{"compound": "HfO2", "space_group": "Pca21", "system": "W on Hf's site, charge 0, spin 1, about C1 symmetry, nucleus: Hf with 7 O at 2.03 to 2.27 Å, 3.39 Å from the atom with the most spin", "method": "r²SCAN on HSE06 geometries", "remark": "hardly checked against measurements for such a metal; the electron may be partly the host's own; the isotropic part lacks core polarization", "isotropic component of the ¹⁷⁷Hf hyperfine tensor [MHz]": 6.00, "dipolar ¹⁷⁷Hf hyperfine coupling constant T (A∥ = a_iso + 2T) [MHz]": 0.23}